Calculated properties

monoclinic hafnium oxide in P2₁/c, complex formed by a substitutional Mg impurity at the Hf site and an O vacancy defect, charge +1, spin 1/2, on the O site with 3 Hf at a mean 2.08 Å, about C1 symmetry, nucleus: O with 3 Hf at 2.04 to 2.17 Å, 2.58 Å from the atom with the most spin by DD-PBE0 on HSE06 geometries (remark: this charge is never the stable one) -> isotropic part of the ¹⁷O hyperfine tensor -16.2 MHz, ¹⁷O dipolar hyperfine coupling T (A∥ = a_iso + 2T) -13.1 MHz, integrated spin magnetization in the atom's Voronoi volume 0.075 electrons
IGZO in P2/m, Zn-on-In antisite defect, Ga and Zn ordered in rows, charge +1, spin 1, on the In site with 6 O at a mean 2.19 Å, about Cs symmetry, nucleus: O with 2 Zn at 2.06 to 2.09 Å and 2 In at 2.19 to 2.24 Å, with the most spin, mean of 2 alike by HSE06 -> isotropic part of the ¹⁷O hyperfine tensor -14.4 MHz, ¹⁷O dipolar hyperfine coupling T (A∥ = a_iso + 2T) -36.2 MHz, e²qQ/h for ¹⁷O -8.87 MHz, asymmetry parameter of the electric-field-gradient (EFG) tensor 0.05, integrated spin magnetization in the atom's Voronoi volume 0.462 electrons, N_s↑ − N_s↓ in the atom's PAW sphere 0.007 electrons
beta-gallium oxide, substitutional Mg impurity at the Ga site, charge +1, spin 1, on the Ga site with 6 O at a mean 2.00 Å, about C1 symmetry, nucleus: O with 2 Ga at 1.90 Å and 1 Mg at 2.07 Å, 3.0 Å from the atom with the most spin by PBEsol on HSE06 geometries -> isotropic part of the ¹⁷O hyperfine tensor -18.6 MHz, ¹⁷O dipolar hyperfine coupling T (A∥ = a_iso + 2T) -33.9 MHz, e²qQ/h for ¹⁷O -3.49 MHz, integrated spin magnetization in the atom's Voronoi volume 0.445 electrons
alpha-quartz silica in P3₂21, complex formed by a substitutional Al impurity at the Si site and a substitutional F impurity at the O site, charge +1, spin 1/2, about C1 symmetry, nucleus: O with 2 Si at 1.60 to 1.63 Å, 2.53 Å from the atom with the most spin by HSE06 (remark: HSE06, which gave the structure, may spread the hole too far) -> isotropic part of the ¹⁷O hyperfine tensor -10.9 MHz, ¹⁷O dipolar hyperfine coupling T (A∥ = a_iso + 2T) -15.2 MHz, e²qQ/h for ¹⁷O -4.74 MHz, asymmetry parameter of the electric-field-gradient (EFG) tensor 0.36, integrated spin magnetization in the atom's Voronoi volume 0.086 electrons, N_s↑ − N_s↓ in the atom's PAW sphere 0.002 electrons
wurtzite zinc oxide, complex formed by a substitutional N impurity at the O site and a substitutional N impurity at the O site, charge +1, spin 1/2, about C1 symmetry, nucleus: O with 4 Zn at 1.92 to 1.98 Å, 3.82 Å from the atom with the most spin by HSE06 (remark: this charge is never the stable one) -> isotropic part of the ¹⁷O hyperfine tensor -15.3 MHz, ¹⁷O dipolar hyperfine coupling T (A∥ = a_iso + 2T) -2.67 MHz, integrated spin magnetization in the atom's Voronoi volume 0.016 electrons, N_s↑ − N_s↓ in the atom's PAW sphere 0.002 electrons, l = 1 component of the spin population in the atom's PAW sphere 0.012 electrons
bixbyite indium oxide in Ia-3, complex formed by a substitutional Ga impurity at the In site and an In vacancy defect, charge 0, spin 1/2, on the In site with 6 O at a mean 2.19 Å and the In site with 6 O at a mean 2.19 Å, about C1 symmetry, nucleus: O with 4 In at 2.17 to 2.23 Å, 3.6 Å from the atom with the most spin by DD-PBE0 on HSE06 geometries -> isotropic part of the ¹⁷O hyperfine tensor -5.09 MHz, ¹⁷O dipolar hyperfine coupling T (A∥ = a_iso + 2T) -3.36 MHz, e²qQ/h for ¹⁷O -1.11 MHz, integrated spin magnetization in the atom's Voronoi volume 0.018 electrons
monoclinic ZrO2 in P21/c, interstitial Zr, charge +1, spin 1/2, about C1 symmetry, nucleus: O with 4 Zr at 2.14 to 2.24 Å, 2.16 Å from the atom with the most spin by HSE06 -> isotropic part of the ¹⁷O hyperfine tensor 2.15 MHz, ¹⁷O dipolar hyperfine coupling T (A∥ = a_iso + 2T) -3.84 MHz, e²qQ/h for ¹⁷O 1.16 MHz, asymmetry parameter of the electric-field-gradient (EFG) tensor 0.24, integrated spin magnetization in the atom's Voronoi volume 0.044 electrons, l = 1 component of the spin population in the atom's PAW sphere 0.002 electrons
alpha-alumina in R-3c, O self-interstitial, charge +2, spin 1, about C1 symmetry, nucleus: O with 1 O at 1.33 Å and 3 Al at 1.88 to 2.18 Å, 1.33 Å from the atom with the most spin by r2SCAN on HSE06 geometries (remark: a lower, rearranged state exists; the ground state is unsure; in a test radical the isotropic part was over 25% off the all-electron value) -> isotropic part of the ¹⁷O hyperfine tensor -17.8 MHz, ¹⁷O dipolar hyperfine coupling T (A∥ = a_iso + 2T) -17.4 MHz
ordered Hf₀.₅Zr₀.₅O₂ in Pc, substitutional Ga impurity at the Hf site, polar orthorhombic phase, Hf and Zr in alternate (001) planes, charge -2, spin 1/2, about C1 symmetry, nucleus: O with 2 Zr at 2.06 to 2.16 Å and 1 Hf at 2.09 Å, 2.67 Å from the atom with the most spin by HSE06 (remark: this charge is never the stable one) -> isotropic part of the ¹⁷O hyperfine tensor -36.3 MHz, ¹⁷O dipolar hyperfine coupling T (A∥ = a_iso + 2T) -3.53 MHz, integrated spin magnetization in the atom's Voronoi volume 0.045 electrons, N_s↑ − N_s↓ in the atom's PAW sphere 0.004 electrons, l = 1 component of the spin population in the atom's PAW sphere 0.015 electrons
sinoite (disilicon dinitride oxide), complex formed by a substitutional F impurity at the O site and interstitial H, charge -1, spin 1/2, about Cs symmetry, nucleus: O with 2 Si at 1.63 Å, 3.66 Å from the atom with the most spin by HSE06 (remark: this charge is never the stable one) -> isotropic part of the ¹⁷O hyperfine tensor -3.59 MHz, ¹⁷O dipolar hyperfine coupling T (A∥ = a_iso + 2T) -1.68 MHz, e²qQ/h for ¹⁷O -5.08 MHz, asymmetry parameter of the electric-field-gradient (EFG) tensor 0.13, integrated spin magnetization in the atom's Voronoi volume 0.009 electrons, l = 1 component of the spin population in the atom's PAW sphere 0.007 electrons
carbon in Fd-3m, O-vacancy complex, charge -1, spin 3/2, about Cs symmetry, nucleus: O with 2 C at 1.42 Å, part of the defect, 2.05 Å from the atom with the most spin by DD-PBE0 on HSE06 geometries (remark: the ground state is unsure) -> isotropic part of the ¹⁷O hyperfine tensor -53.1 MHz, ¹⁷O dipolar hyperfine coupling T (A∥ = a_iso + 2T) -6.69 MHz, e²qQ/h for ¹⁷O -11.9 MHz, integrated spin magnetization in the atom's Voronoi volume 0.136 electrons
cubic Y2O3 in Ia-3, interstitial O, charge -1, spin 1/2, about C1 symmetry, nucleus: O with 4 Y at 2.23 to 2.30 Å, 2.71 Å from the atom with the most spin by PBEsol on HSE06 geometries (remark: this charge is never the stable one) -> isotropic part of the ¹⁷O hyperfine tensor -7.13 MHz, ¹⁷O dipolar hyperfine coupling T (A∥ = a_iso + 2T) -10.5 MHz, e²qQ/h for ¹⁷O -0.95 MHz, integrated spin magnetization in the atom's Voronoi volume 0.067 electrons